Computed values

Calculations on magnesium copper phosphide (MgCuP) in P-62m, no. 189 with DFT-PBE yield a density ρ of 4.413 g cm⁻³, a mean nearest-neighbour distance of 2.496 angstrom, an a of 6.366 angstrom, a unit-cell edge length c of 3.822 angstrom and a ⟨dNN⟩ (Cu site, 4-fold coordination) of 2.459 angstrom.